Computed values

AcSi2P2N7 (space group Pmn21) by HSE06 → bulk modulus in HSE06 126 GPa, shear modulus in HSE06 99 GPa, Young's modulus in HSE06 234 GPa
Nd2O2Se (space group P-3m1) by HSE06 → bulk modulus in HSE06 107 GPa, shear modulus in HSE06 58 GPa, Young's modulus in HSE06 148 GPa
MoB2P4 (space group P63mc) by HSE06 → bulk modulus in HSE06 170 GPa, shear modulus in HSE06 136 GPa, Young's modulus in HSE06 323 GPa
SrRuS2 (space group R-3m) by HSE06 → bulk modulus in HSE06 103 GPa, shear modulus in HSE06 68 GPa, Young's modulus in HSE06 167 GPa